Calculations on the etch step (*O)2Si(OH)2 + HF(g) → (*O)SiF(OH)2 + *OH (HF breaking the Si-O back bond, with a neighbouring group of the surface as the proton's relay) on a-SiO2, surface OH number density = 4.1 per nm² (initial Si site coordination: 4 O at 1.60/1.63/1.64/1.64 Å, A_cell = 1.45 nm²) with RPBE//r²SCAN+rVV10 (remark: not checked against measurements; one patch of a glass that a learned potential made; one site of one small amorphous model; the surface is metastable, as it has a lower form) yield an adsorption energy before reaction (negative if bound) of -0.47 eV.